{"formula": "orthorhombic Al3 Cu4 Zn1", "sg": "#51", "case": "tin-on-aluminum substitution (site 1 of 3), 1 out of 12", "xc": "r2SCAN+SOC", "density of states within about 0.4 eV of the Fermi level [states/eV per atom]": 0.205}
{"formula": "tetragonal Cr3 Ga2 Mn1", "sg": "#99", "case": "aluminum-on-gallium substitution (next to 6 Cr, 4 Ga and 4 Mn), 1 out of 8", "xc": "LDA", "density of states within about 0.4 eV of the Fermi level [states/eV per atom]": 0.805}
{"formula": "orthorhombic Al4 Au3 Mg1 Sr2", "sg": "#21", "xc": "PBEsol", "density of states within about 0.4 eV of the Fermi level [states/eV per atom]": 0.497}
{"formula": "rock-salt CdTe", "sg": "#225", "xc": "LDA", "density of states within about 0.4 eV of the Fermi level [states/eV per atom]": 0.476}
{"formula": "monoclinic C4 Nb2 Ta2 Ti1", "sg": "#8", "xc": "HSE06", "density of states within about 0.4 eV of the Fermi level [states/eV per atom]": 0.309}
{"formula": "Hf4AlP", "sg": "P4/mcc", "xc": "MVS", "density of states within about 0.4 eV of the Fermi level [states/eV per atom]": 0.493}
{"formula": "orthorhombic Ag1 Ga2 Pt1 Sr1", "sg": "#67", "case": "cadmium-on-silver substitution, 1 out of 6", "xc": "HSE06", "density of states within about 0.4 eV of the Fermi level [states/eV per atom]": 0.443}
{"formula": "Cu3SbS4", "sg": "Pmn21", "case": "Al substituting for Cu (site 2 of 2), 1 in 12", "xc": "HSE06", "density of states within about 0.4 eV of the Fermi level [states/eV per atom]": 0.108}